{"formula": "amorphous Si72Y28 oxynitride with 67% N", "xc": "r²SCAN+rVV10", "remark": "a learned potential made the glass", "mass density (ρ) [g/cm³]": 3.681, "Young's modulus of elasticity [GPa]": 154.888, "average cation CN": 4.661, "average bond distance [Å]": 1.981, "energy of formation [eV/atom]": -1.926}
{"formula": "amorphous Ge28Sb17Se55", "xc": "r²SCAN+rVV10", "remark": "a learned potential made the glass", "high-frequency relative permittivity (ε∞)": 10.5, "ε(0)": 22.5}
{"formula": "amorphous In92Zn8 oxide", "xc": "r²SCAN+rVV10", "remark": "a learned potential made the glass", "Cahill minimum lattice thermal conductivity at room temperature [W/m·K]": 0.86, "high-T Cahill-Watson-Pohl minimum thermal conductivity [W/m·K]": 0.95, "longitudinal sound velocity [km/s]": 4.85, "shear wave velocity [km/s]": 2.39}
{"formula": "amorphous Ta54Nb36Si10 oxide", "xc": "r²SCAN+rVV10", "remark": "a learned potential made the glass", "high-frequency relative permittivity (ε∞)": 4.12, "ε(0)": 18.7}
{"formula": "amorphous N57.14Si42.86", "case": "Yb substituting for Si", "xc": "HSE", "remark": "this method missed its lab check in oxides; a learned potential made the glass; often inside a band", "standard deviation of the vertical -1 → -2 trap level above the valence band edge, taken over sites [eV]": 0.40}
{"formula": "amorphous Ga2O3-doped In2O3 (21 mol% Ga2O3)", "xc": "r²SCAN+rVV10", "remark": "a learned potential made the glass", "mean Born charge of Ga [e]": 3.01, "mean Born charge of In [e]": 3.26, "mean Born charge of O [e]": -2.14}
{"formula": "amorphous ZnO–GeO2–In2O3 (55.6 mol% ZnO, 33.3 mol% GeO2, 11.1 mol% In2O3)", "xc": "r²SCAN+rVV10", "remark": "a learned potential made the glass; this method failed its lab check; its conductivities tend to be low", "Allen–Feldman thermal conductivity κAF at T = 100 K [W/m·K]": 0.413, "Allen–Feldman thermal conductivity κAF at T = 150 K [W/m·K]": 0.522, "Allen–Feldman thermal conductivity κAF at T = 200 K [W/m·K]": 0.592, "Allen–Feldman thermal conductivity κAF at T = 250 K [W/m·K]": 0.639, "Allen–Feldman thermal conductivity κAF at T = 400 K [W/m·K]": 0.711, "Allen–Feldman thermal conductivity κAF at T = 500 K [W/m·K]": 0.733}
{"formula": "amorphous B45C37H18 (2.397 g/cm3)", "xc": "r²SCAN+rVV10", "remark": "a learned potential made the glass; the glass is under strong stress", "Cahill minimum lattice thermal conductivity at room temperature [W/m·K]": 2.0, "high-T Cahill-Watson-Pohl minimum thermal conductivity [W/m·K]": 4.4, "longitudinal sound velocity [km/s]": 12.7, "shear wave velocity [km/s]": 7.39}
{"formula": "amorphous Co74B26", "xc": "r²SCAN", "remark": "a learned potential made the glass", "harmonic cV at 100 K [kJ/(kg K)]": 0.222, "harmonic cV at 150 K [kJ/(kg K)]": 0.320, "harmonic cV at 200 K [kJ/(kg K)]": 0.383, "harmonic cV at 250 K [kJ/(kg K)]": 0.424, "harmonic cV at room temperature [kJ/(kg K)]": 0.451, "harmonic cV at 400 K [kJ/(kg K)]": 0.484}
{"formula": "amorphous Sn9As15Te7Se69 (at.%)", "xc": "r²SCAN with HSE06's shift", "remark": "a learned potential made the glass; this method failed a lab check: Tauc gap, between like materials", "theoretical Tauc-plot optical bandgap [eV]": 1.247}
{"formula": "amorphous SiO2–Y2O3–La2O3 (87 mol% SiO2, 9.6 mol% Y2O3, 3.4 mol% La2O3)", "xc": "r²SCAN", "remark": "a learned potential made the glass", "εs": 7.111}
{"formula": "amorphous Si44Sr44Al12 oxide", "xc": "HSE", "remark": "a learned potential made the glass", "theoretical bandgap energy with band tails included [eV]": 5.237}
{"formula": "amorphous In2O3-SnO2-ZnO (molar ratio 35.1:37.8:27)", "xc": "r²SCAN+rVV10", "remark": "a learned potential made the glass; this method failed its lab check; its conductivities tend to be low", "Allen–Feldman thermal conductivity κAF at T = 100 K [W/m·K]": 0.444, "Allen–Feldman thermal conductivity κAF at T = 150 K [W/m·K]": 0.580, "Allen–Feldman thermal conductivity κAF at T = 200 K [W/m·K]": 0.674, "Allen–Feldman thermal conductivity κAF at T = 250 K [W/m·K]": 0.738, "Allen–Feldman thermal conductivity κAF at T = 400 K [W/m·K]": 0.836, "Allen–Feldman thermal conductivity κAF at T = 500 K [W/m·K]": 0.865}
{"formula": "amorphous Ge28Se53S19", "xc": "r²SCAN+rVV10", "remark": "a learned potential made the glass", "harmonic cV at 100 K [kJ/(kg K)]": 0.226, "harmonic cV at 150 K [kJ/(kg K)]": 0.280, "harmonic cV at 200 K [kJ/(kg K)]": 0.310, "harmonic cV at 250 K [kJ/(kg K)]": 0.327, "harmonic cV at room temperature [kJ/(kg K)]": 0.338, "harmonic cV at 400 K [kJ/(kg K)]": 0.349}
{"formula": "amorphous Si12Ge9Te60Se19", "xc": "r²SCAN+rVV10", "remark": "a learned potential made the glass", "mass density (ρ) [g/cm³]": 4.830, "Young's modulus of elasticity [GPa]": 16.669, "mean number of nearest neighbours": 2.493, "average bond distance [Å]": 2.575, "energy of formation [eV/atom]": -0.044}
{"formula": "amorphous Al0.54Ba0.25Si0.16Sr0.05O1.19N0.16", "xc": "r²SCAN+rVV10", "remark": "a learned potential made the glass", "mass density (ρ) [g/cm³]": 3.73}
{"formula": "amorphous Ga10Si28Se62 (at.%)", "xc": "r²SCAN+rVV10", "remark": "a learned potential made the glass", "harmonic cV at 500 K [kJ/(kg K)]": 0.375, "harmonic cV at 600 K [kJ/(kg K)]": 0.380}
{"formula": "amorphous Si72Ca28 oxynitride with 32% N", "xc": "r²SCAN+rVV10", "remark": "a learned potential made the glass; this method failed its lab check; its conductivities tend to be low", "Allen–Feldman thermal conductivity κAF at T = 100 K [W/m·K]": 0.441, "Allen–Feldman thermal conductivity κAF at T = 150 K [W/m·K]": 0.629, "Allen–Feldman thermal conductivity κAF at T = 200 K [W/m·K]": 0.759, "Allen–Feldman thermal conductivity κAF at T = 250 K [W/m·K]": 0.852, "Allen–Feldman thermal conductivity κAF at T = 400 K [W/m·K]": 1.01, "Allen–Feldman thermal conductivity κAF at T = 500 K [W/m·K]": 1.07}
{"formula": "amorphous Fe88B12", "xc": "r²SCAN", "remark": "a learned potential made the glass", "mass density (ρ) [g/cm³]": 7.46}
{"formula": "amorphous B64N29H7 at 3.092 g/cm³", "xc": "r²SCAN+rVV10", "remark": "a learned potential made the glass; the glass is under strong stress; this method failed its lab check; its conductivities tend to be low", "Allen–Feldman thermal conductivity κAF at T = 100 K [W/m·K]": 0.502, "Allen–Feldman thermal conductivity κAF at T = 150 K [W/m·K]": 0.983, "Allen–Feldman thermal conductivity κAF at T = 200 K [W/m·K]": 1.46, "Allen–Feldman thermal conductivity κAF at T = 250 K [W/m·K]": 1.88, "Allen–Feldman thermal conductivity κAF at T = 400 K [W/m·K]": 2.74, "Allen–Feldman thermal conductivity κAF at T = 500 K [W/m·K]": 3.07}
{"formula": "amorphous Ge17Sb18Te65 (at.%)", "xc": "r²SCAN+rVV10", "remark": "a learned potential made the glass", "mass density (ρ) [g/cm³]": 5.69}
{"formula": "amorphous Ge5Te14S81 (at.%)", "xc": "r²SCAN+rVV10", "remark": "a learned potential made the glass; this method failed its lab check; its conductivities tend to be low", "Allen–Feldman thermal conductivity κAF at T = 600 K [W/m·K]": 0.158}
{"formula": "amorphous Al64La29Si7 oxynitride with 18% N", "xc": "r²SCAN+rVV10", "remark": "a learned potential made the glass", "mass density (ρ) [g/cm³]": 4.328, "Young's modulus of elasticity [GPa]": 126.000, "average cation CN": 5.008, "average bond distance [Å]": 2.098, "energy of formation [eV/atom]": -2.999}
{"formula": "amorphous As41Ge29Te30", "xc": "r²SCAN+rVV10", "remark": "a learned potential made the glass; its conductivities tend to be high", "Cahill minimum lattice thermal conductivity at room temperature [W/m·K]": 0.33, "high-T Cahill-Watson-Pohl minimum thermal conductivity [W/m·K]": 0.33, "longitudinal sound velocity [km/s]": 2.66, "shear wave velocity [km/s]": 1.47}
{"formula": "amorphous O71.43Nb28.57", "case": "C substituting for O", "xc": "HSE", "remark": "this method failed its lab check; a learned potential made the glass; the carrier often lies away from the defect", "site-to-site standard deviation of the ε(0/-1) transition level relative to the valence band maximum [eV]": 0.08, "site-to-site standard deviation of the ε(-1/-2) transition level relative to the valence band maximum [eV]": 0.34}
{"formula": "amorphous Ga2O3–ZnO (48.1 mol% Ga2O3, 51.9 mol% ZnO)", "xc": "r²SCAN+rVV10", "remark": "a learned potential made the glass", "mass density (ρ) [g/cm³]": 5.27}
{"formula": "amorphous In2O3-SnO2 (molar ratio 48.1:51.9)", "xc": "r²SCAN+rVV10", "remark": "a learned potential made the glass", "Cahill minimum lattice thermal conductivity at room temperature [W/m·K]": 0.89, "high-T Cahill-Watson-Pohl minimum thermal conductivity [W/m·K]": 0.99, "longitudinal sound velocity [km/s]": 4.96, "shear wave velocity [km/s]": 2.49}
{"formula": "amorphous SiO2–ZrO2–ZnO–TeO2 (22 mol% SiO2, 18 mol% ZrO2, 6 mol% ZnO, 54 mol% TeO2)", "xc": "r²SCAN+rVV10", "remark": "a learned potential made the glass", "harmonic cV at 500 K [kJ/(kg K)]": 0.507, "harmonic cV at 600 K [kJ/(kg K)]": 0.526}
{"formula": "amorphous Ta2O5–Ga2O3–BaO (58.8 mol% Ta2O5, 16.7 mol% Ga2O3, 24.6 mol% BaO)", "xc": "r²SCAN+rVV10", "remark": "a learned potential made the glass; this method failed its lab check; its conductivities tend to be low", "AF thermal conductivity at room temperature [W/m·K]": 0.630, "thermal diffusivity a (T = 300 K) [mm²/s]": 0.286}
{"formula": "amorphous Ge30Sb21S49 (at.%)", "xc": "r²SCAN+rVV10", "remark": "a learned potential made the glass", "harmonic cV at 500 K [kJ/(kg K)]": 0.383, "harmonic cV at 600 K [kJ/(kg K)]": 0.387}
{"formula": "amorphous HfO2–SiO2–Ta2O5 (87.2 mol% HfO2, 10.3 mol% SiO2, 2.6 mol% Ta2O5)", "xc": "r²SCAN+rVV10", "remark": "a learned potential made the glass", "Cahill minimum lattice thermal conductivity at room temperature [W/m·K]": 0.95, "high-T Cahill-Watson-Pohl minimum thermal conductivity [W/m·K]": 1.1, "longitudinal sound velocity [km/s]": 4.91, "shear wave velocity [km/s]": 2.55}
{"formula": "amorphous In16As7Se55Te22", "xc": "r²SCAN+rVV10", "remark": "a learned potential made the glass; this method failed its lab check; its conductivities tend to be low", "Allen–Feldman thermal conductivity κAF at T = 600 K [W/m·K]": 0.152}